Calculated properties

BGaPSb (P3m1), under biaxial strain of +2% in the (0001) plane; PBEsol; lattice constant a: 3.817 Å; lattice constant c: 6.241 Å; density: 4.920 g/cm³; mean distance to the nearest neighbour: 2.168 Å; shortest distance from Ga to its first shell of neighbours: 2.359 Å; longest distance from Ga to its first shell of neighbours: 2.359 Å